Computed values

Formula	Symmetry	expt.	Functional	Result
Bi2Sc5Sn2	Cmce	-	DFT (r2SCAN)	Drude plasma energy ħΩ_p 1.42 eV; r.m.s. Fermi speed 1.81 ×10⁵ m/s; resistivity–mean free path product (ρλ) 51.9 ×10⁻¹⁶ Ω m²; minimum plasma frequency 0.96 eV; maximum plasma frequency 1.62 eV; resistivity × MFP along the best axis 42.4 ×10⁻¹⁶ Ω m²
Pd	Fm-3m	plasma energy = 6.5 eV (crystalline, Drude range up to 0.16 eV, damping 0.16 eV, optical)	DFT (r2SCAN)	Drude plasma energy ħΩ_p 7.51 eV; r.m.s. Fermi speed 4.83 ×10⁵ m/s; resistivity–mean free path product (ρλ) 5.35 ×10⁻¹⁶ Ω m²; degree of spin polarization of the current -20 %
NiIr2Zn	Cm	-	DFT (r2SCAN)	Drude plasma energy ħΩ_p 4.41 eV; r.m.s. Fermi speed 3.98 ×10⁵ m/s; resistivity–mean free path product (ρλ) 10.7 ×10⁻¹⁶ Ω m²; minimum plasma frequency 3.25 eV; maximum plasma frequency 5.54 eV; resistivity × MFP along the best axis 7.28 ×10⁻¹⁶ Ω m²
ErFeB4	Pbam	-	DFT (r2SCAN)	Drude plasma energy ħΩ_p 2.15 eV; r.m.s. Fermi speed 2.93 ×10⁵ m/s; resistivity–mean free path product (ρλ) 33.2 ×10⁻¹⁶ Ω m²; minimum plasma frequency 1.68 eV; maximum plasma frequency 2.45 eV; resistivity × MFP along the best axis 27.0 ×10⁻¹⁶ Ω m²
MnS3Y	Pnma	-	DFT (r2SCAN)	Drude plasma energy ħΩ_p 1.17 eV; r.m.s. Fermi speed 2.63 ×10⁵ m/s; resistivity–mean free path product (ρλ) 97.5 ×10⁻¹⁶ Ω m²; minimum plasma frequency 0.63 eV; maximum plasma frequency 1.39 eV; resistivity × MFP along the best axis 71.0 ×10⁻¹⁶ Ω m²
AuPd2ScZn2	P-3m1	-	DFT (r2SCAN)	Drude plasma energy ħΩ_p 6.13 eV; r.m.s. Fermi speed 7.04 ×10⁵ m/s; resistivity–mean free path product (ρλ) 9.50 ×10⁻¹⁶ Ω m²; minimum plasma frequency 5.83 eV; maximum plasma frequency 6.28 eV; resistivity × MFP along the best axis 9.29 ×10⁻¹⁶ Ω m²
Ni3Pt4Rh	I4/mmm	-	DFT (r2SCAN)	Drude plasma energy ħΩ_p 5.46 eV; r.m.s. Fermi speed 3.66 ×10⁵ m/s; resistivity–mean free path product (ρλ) 7.19 ×10⁻¹⁶ Ω m²; minimum plasma frequency 4.93 eV; maximum plasma frequency 5.70 eV; resistivity × MFP along the best axis 6.76 ×10⁻¹⁶ Ω m²
Ga2Ru2Sc	P4/mbm	-	DFT (r2SCAN)	Drude plasma energy ħΩ_p 3.35 eV; r.m.s. Fermi speed 4.49 ×10⁵ m/s; resistivity–mean free path product (ρλ) 21.0 ×10⁻¹⁶ Ω m²; minimum plasma frequency 3.30 eV; maximum plasma frequency 3.45 eV; resistivity × MFP along the best axis 18.8 ×10⁻¹⁶ Ω m²
In6O12Sb	R-3	-	DFT (r2SCAN)	Drude plasma energy ħΩ_p 0.54 eV; r.m.s. Fermi speed 0.63 ×10⁵ m/s; resistivity–mean free path product (ρλ) 118 ×10⁻¹⁶ Ω m²; minimum plasma frequency 0.51 eV; maximum plasma frequency 0.60 eV; resistivity × MFP along the best axis 101 ×10⁻¹⁶ Ω m²
Fe3SnTi2	P63/mmc	-	DFT (r2SCAN)	Drude plasma energy ħΩ_p 2.38 eV; r.m.s. Fermi speed 2.57 ×10⁵ m/s; resistivity–mean free path product (ρλ) 25.7 ×10⁻¹⁶ Ω m²; minimum plasma frequency 1.93 eV; maximum plasma frequency 3.09 eV; resistivity × MFP along the best axis 17.5 ×10⁻¹⁶ Ω m²
La2Pd4ZnAs3	P-4m2	-	DFT (r2SCAN)	Drude plasma energy ħΩ_p 3.68 eV; r.m.s. Fermi speed 4.68 ×10⁵ m/s; resistivity–mean free path product (ρλ) 18.0 ×10⁻¹⁶ Ω m²; minimum plasma frequency 2.79 eV; maximum plasma frequency 4.05 eV; resistivity × MFP along the best axis 14.7 ×10⁻¹⁶ Ω m²
Al24Pt9Sr4	P-1	-	DFT (r2SCAN)	Drude plasma energy ħΩ_p 3.17 eV; r.m.s. Fermi speed 4.83 ×10⁵ m/s; resistivity–mean free path product (ρλ) 26.0 ×10⁻¹⁶ Ω m²; minimum plasma frequency 1.58 eV; maximum plasma frequency 3.83 eV; resistivity × MFP along the best axis 18.7 ×10⁻¹⁶ Ω m²
Fe2GaIr	F-43m	-	DFT (r2SCAN)	Drude plasma energy ħΩ_p 5.67 eV; r.m.s. Fermi speed 5.02 ×10⁵ m/s; resistivity–mean free path product (ρλ) 9.40 ×10⁻¹⁶ Ω m²; degree of spin polarization of the current 54 %
Na4S8Sc3U	R-3m	-	DFT (r2SCAN)	Drude plasma energy ħΩ_p 0.59 eV; r.m.s. Fermi speed 1.93 ×10⁵ m/s; resistivity–mean free path product (ρλ) 284 ×10⁻¹⁶ Ω m²; minimum plasma frequency 0.37 eV; maximum plasma frequency 0.67 eV; resistivity × MFP along the best axis 221 ×10⁻¹⁶ Ω m²
ScSe4Y4	I4/m	-	DFT (r2SCAN)	Drude plasma energy ħΩ_p 2.89 eV; r.m.s. Fermi speed 3.72 ×10⁵ m/s; resistivity–mean free path product (ρλ) 24.0 ×10⁻¹⁶ Ω m²; minimum plasma frequency 2.85 eV; maximum plasma frequency 2.91 eV; resistivity × MFP along the best axis 23.0 ×10⁻¹⁶ Ω m²
BaAg3Au	I4mm	-	DFT (r2SCAN)	Drude plasma energy ħΩ_p 4.50 eV; r.m.s. Fermi speed 8.04 ×10⁵ m/s; resistivity–mean free path product (ρλ) 20.5 ×10⁻¹⁶ Ω m²; minimum plasma frequency 4.12 eV; maximum plasma frequency 4.68 eV; resistivity × MFP along the best axis 19.3 ×10⁻¹⁶ Ω m²
Cu4P10Si	R3m	-	DFT (r2SCAN)	Drude plasma energy ħΩ_p 1.23 eV; r.m.s. Fermi speed 5.07 ×10⁵ m/s; resistivity–mean free path product (ρλ) 172 ×10⁻¹⁶ Ω m²; minimum plasma frequency 1.18 eV; maximum plasma frequency 1.34 eV; resistivity × MFP along the best axis 169 ×10⁻¹⁶ Ω m²
CuAu6Sn	P4/mmm	-	DFT (r2SCAN)	Drude plasma energy ħΩ_p 6.92 eV; r.m.s. Fermi speed 9.81 ×10⁵ m/s; resistivity–mean free path product (ρλ) 10.3 ×10⁻¹⁶ Ω m²; minimum plasma frequency 6.92 eV; maximum plasma frequency 6.93 eV; resistivity × MFP along the best axis 10.1 ×10⁻¹⁶ Ω m²
Y10Si3Sb3	P-62m	-	DFT (r2SCAN)	Drude plasma energy ħΩ_p 2.26 eV; r.m.s. Fermi speed 2.93 ×10⁵ m/s; resistivity–mean free path product (ρλ) 29.6 ×10⁻¹⁶ Ω m²; minimum plasma frequency 2.19 eV; maximum plasma frequency 2.41 eV; resistivity × MFP along the best axis 27.0 ×10⁻¹⁶ Ω m²
Ru2ScV	Fm-3m	-	DFT (r2SCAN)	Drude plasma energy ħΩ_p 3.17 eV; r.m.s. Fermi speed 5.51 ×10⁵ m/s; resistivity–mean free path product (ρλ) 28.7 ×10⁻¹⁶ Ω m²
AuIn2Se	Cmc21	-	r2SCAN+rVV10	Drude plasma energy ħΩ_p 3.52 eV; r.m.s. Fermi speed 9.09 ×10⁵ m/s; resistivity–mean free path product (ρλ) 40.0 ×10⁻¹⁶ Ω m²; minimum plasma frequency 1.00 eV; maximum plasma frequency 5.57 eV; resistivity × MFP along the best axis 16.9 ×10⁻¹⁶ Ω m²
CuHf2Mo	Fm-3m	-	DFT (r2SCAN)	Drude plasma energy ħΩ_p 4.70 eV; r.m.s. Fermi speed 4.79 ×10⁵ m/s; resistivity–mean free path product (ρλ) 10.8 ×10⁻¹⁶ Ω m²
Ca3Ga3Ge2Zn	P-62m	-	DFT (r2SCAN)	Drude plasma energy ħΩ_p 3.47 eV; r.m.s. Fermi speed 5.77 ×10⁵ m/s; resistivity–mean free path product (ρλ) 25.4 ×10⁻¹⁶ Ω m²; minimum plasma frequency 3.33 eV; maximum plasma frequency 3.74 eV; resistivity × MFP along the best axis 22.3 ×10⁻¹⁶ Ω m²
Ag5Ca6Pt	Cmmm	-	DFT (r2SCAN)	Drude plasma energy ħΩ_p 5.41 eV; r.m.s. Fermi speed 6.09 ×10⁵ m/s; resistivity–mean free path product (ρλ) 11.4 ×10⁻¹⁶ Ω m²; minimum plasma frequency 5.37 eV; maximum plasma frequency 5.47 eV; resistivity × MFP along the best axis 11.2 ×10⁻¹⁶ Ω m²